Crystal	Symmetry	Case	Functional	Remark	Average electron effective mass [m_0]
ordered Sn0.2Ge0.4Si0.4	Cm, monoclinic	+0.5% biaxial strain parallel to (001)	PBEsol	doubtful: the gap is so narrow that the bands may be inverted	0.15
ordered AlP0.625As0.375	Pm, monoclinic	-	PBE	doubtful	0.35
ordered YTa0.5Nb0.5O4	C2, monoclinic	+1.5% [001] uniaxial strain	PBEsol	-	3.35
ordered Mg0.5Zn0.5SiO3	R3, rhombohedral	-	PBE	-	0.37
ordered Hf0.25Ti0.75O2	Immm, orthorhombic	-0.75% [010] uniaxial strain	GFN1-xTB (tight binding)	doubtful	1.93
CsScI4	Cmmm, orthorhombic	-	r2SCAN	doubtful	1.40
SnSrHf2O6	P4/mmm	-	LDA	-	0.63
BeSnO2	I-42d, tetragonal	-	PBEsol	-	0.46
SnSSe	-	2D sheet, uniaxial strain ε_xx = +1.2%, x ∥ shortest lattice vector	optB88-vdW	-	0.36
NbSe2Br2	C2/m, monoclinic	+1.2% biaxial strain parallel to (001)	LDA	-	0.53
Ba2TiSnO6	Pmm2	+0.5% biaxial strain in the (010) plane	PBEsol	-	0.37
aphthitalite (K1.5Na0.5SO4)	-	+1.2% biaxial strain parallel to (10-10)	PBEsol	-	0.51
ordered WSe1.5Te0.5	-	2D sheet	PBE	-	0.40
Na3BN2	P21/c	+1.6% biaxial strain in the (100) plane	AM05	-	0.46
ordered In0.75Al0.25N	Cm, monoclinic	(001) in-plane biaxial strain of +1.5%, no out-of-plane cell relaxation	r2SCAN	-	0.09
Cs2NaF3	P-3m1	-	PBE	-	0.43